Calculated properties

ωB97M-V/SMD//B3LYP-D4 gives the first intermediate in the aqueous cleavage of the Si-N bond of Si(CH3)(OH)2-NHSiH3 (a cluster model of SiCN) by F⁻ with NH4⁺ (3 further explicit waters, etchant at 1 mol/L, its parts already together, associative path; at this point: adduct) a Si-N Wiberg bond order (bond to the leaving group) of 0.76, an intrinsic atomic orbital charge on the central Si of 1.75 e, an intrinsic atomic orbital charge on the leaving N of -1.18 e and a Si-F Wiberg bond order (new bond) of 0.36. ωB97M-V/SMD//B3LYP-D4 predicts that the sixth intermediate in the aqueous cleavage of the Si-N bond of Si(NH2)2(OH)-NH2 (a cluster model of silicon nitride) by HF with H3PO4 (3 further explicit waters, etchant at 1 mol/L, its parts already together, associative path; at this point: adduct) has a Si-N Wiberg bond order (bond to the leaving group) of 0.47, an intrinsic atomic orbital charge on the central Si of 1.83 e, an intrinsic atomic orbital charge on the leaving N of -0.76 e and a Si-F Wiberg bond order (new bond) of 0.50. ωB97M-V/SMD//B3LYP-D4 predicts that the intermediate in the aqueous cleavage of the Si-N bond of Si(OH)₃-NHSiH₃ (a cluster model of silicon nitride) by H₃PO₄ (2 further explicit waters, etchant at 1 mol/L, associative path; at this point: adduct) has a Si-N Wiberg bond order (bond to the leaving group) of 0.40, an intrinsic atomic orbital charge on the central Si of 1.85 e and an intrinsic atomic orbital charge on the leaving N of -0.94 e. ωB97M-V/SMD//B3LYP-D4 predicts that the first saddle point along the Si–N bond-breaking path for Si(OH)₃-N(CH₃)SiH₃ (SiCN cluster model) + F⁻ in water (3 further explicit waters, etchant at 1 mol/L, associative path; at this point: Si-F forms) has a Si-N Wiberg bond order (bond to the leaving group) of 0.73, an intrinsic atomic orbital charge on the central Si of 1.85 e, an intrinsic atomic orbital charge on the leaving N of -1.02 e and a Si-F Wiberg bond order (forming bond) of 0.21. ωB97M-V/SMD//B3LYP-D4 predicts that the first transition state in the aqueous cleavage of the Si-N bond of Si(SiH3)(NH2)2-NHSiH3 (a cluster model of silicon-rich nitride) by HF with H3O⁺ (3 further explicit waters, etchant at 1 mol/L, its parts already together, associative path; at this point: Si-O forms) has a Si-N Wiberg bond order (bond to the leaving group) of 0.90, an intrinsic atomic orbital charge on the central Si of 1.31 e, an intrinsic atomic orbital charge on the leaving N of -1.16 e and a Si-O Wiberg bond order (forming bond) of 0.14. ωB97M-V/SMD//B3LYP-D4 gives third intermediate, H₂F₃⁻(aq) cleavage of Si-N in Si(NH₂)₂(OH)-N(SiH₃)₂ (Si₃N₄ cluster) (3 further explicit waters, etchant at 1 mol/L, associative path; at this point: adduct) a Si-N Wiberg bond order (bond to the leaving group) of 0.61, an intrinsic atomic orbital charge on the central Si of 1.83 e and an intrinsic atomic orbital charge on the leaving N of -1.32 e. ωB97M-V/SMD//B3LYP-D4 gives the first transition state in the aqueous cleavage of the Si-N bond of Si(SiH3)3-NHSiH3 (a cluster model of silicon-rich nitride) by HF2⁻ (3 further explicit waters, etchant at 1 mol/L, associative path; at this point: Si-F forms and H transfer) a Si-N Wiberg bond order (bond to the leaving group) of 0.58, an intrinsic atomic orbital charge on the central Si of 0.41 e, an intrinsic atomic orbital charge on the leaving N of -1.04 e and a Si-F Wiberg bond order (forming bond) of 0.19. ωB97M-V/SMD//B3LYP-D4 gives the third transition structure in water-induced Si-N bond breaking of the SiF₃-N(SiH₃)₂ model cluster of silicon nitride, in aqueous solution (6 further explicit waters, in pure water, associative path; at this point: H transfer) a Si-N Wiberg bond order (bond to the leaving group) of 0.58, an intrinsic atomic orbital charge on the central Si of 1.96 e and an intrinsic atomic orbital charge on the leaving N of -1.21 e. ωB97M-V/SMD//B3LYP-D4 predicts that the third transition state for Si–N bond breaking in silicon nitride wet etching by aqueous OH⁻ (cluster model SiF₃-NHSiH₃) (4 further explicit waters, etchant at 1 mol/L, associative path; at this point: H transfer) has a Si-N Wiberg bond order (bond to the leaving group) of 0.41, an intrinsic atomic orbital charge on the central Si of 1.96 e and an intrinsic atomic orbital charge on the leaving N of -0.96 e. ωB97M-V/SMD//B3LYP-D4 gives the fourth first-order saddle point for rupture of the Si-N bond of the Si(NH₂)₃-NH₂ cluster (a model of silicon nitride) by NH₃ in aqueous solution (3 further explicit waters, etchant at 1 mol/L, associative path; at this point: Si-N breaks) a Si-N Wiberg bond order (bond to the leaving group) of 0.19, an intrinsic atomic orbital charge on the central Si of 1.70 e and an intrinsic atomic orbital charge on the leaving N of -0.81 e.